At the DFT-r2SCAN level, a (100) slab of RbTaV$_{2}$O$_{8}$ in No. 62 (top layer O, then 2 O, from the bulk band edges) shows an electron affinity (EA) of 4.80 eV.

According to DFT-HSE06, a (11-20) slab of Ba$_{2}$Mg$_{12}$Sn$_{7}$ in No. 147 (top layer a half layer of Ba$_{2}$Sn, then Mg, from the bulk band edges) has an electron affinity (EA) of 2.96 eV.